First-principles data

S₈SnZr₄ in R3̄m, no. 166, neutral zirconium interstitial, 26-atom cell, from the pure elements by r2SCAN -> energy of formation -0.78 eV
Ir₉V₂Zn in P4/mmm, no. 123, substitutional chromium on the vanadium site, 1 in 8 by PET-OMat-S (machine-learned potential) -> substitution energy E_sub 1.13 eV
(101̄0) CuGa₄Ni₂Y surface in R3̄m, no. 166, 5.8 Å film by r2SCAN -> mean nearest-neighbour distance 2.443 Å, separation of the film's two opposite outermost atomic planes 5.263 Å, shortest nearest-neighbor distance 2.234 Å
CrAlF6 in R-3, (11-20) surface, 9.9 Å film by r2SCAN+rVV10 -> magnetic moment 0.38 Bohr magnetons per atom
Mg2TiSiN4 in Pmn21, neutral He interstitial, 32-atom cell, from the pure elements by r2SCAN -> energy of formation 1.38 eV
Ge₂N₈Si₃Sn in R3̄m, no. 166, substitutional arsenic on the nitrogen site (next to 1 Ge and 3 Si), 1 in 16 by BLYP+D3(BJ) (remark: doubtful: it includes the strain energy of another functional's geometry) -> substitution energy E_sub 4.24 eV
Hf₃S₅Se₅Zr₂ in Cm, no. 8, isolated sheet, 2 layers by HSE06+D3(BJ) -> calculated bandgap energy 1.38 eV
(001) Br₄HgTl₂ surface in C2/m, no. 12, 14.8 Å film by HSE06 -> calculated direct band gap 3.180 eV